Simulation summary

With r²SCAN+rVV10, we obtain for MgMnTe2 (P-4m2) an average volume per atom of 32.1 A^3/atom. Calculations on CaBaGe (Pnma) with PBE yield an average volume per atom of 33.8 A^3/atom. Calculations on WICl2 (Amm2) with HSE06+D3 yield an average volume per atom of 27.6 A^3/atom. Calculations on MnSr$_{2}$TeO$_{6}$ (R$\bar{3}$) with r²SCAN+U yield a theoretical density of 5.78 g/cm³ and a ΔE vs. competing phases of -45 meV atom⁻¹.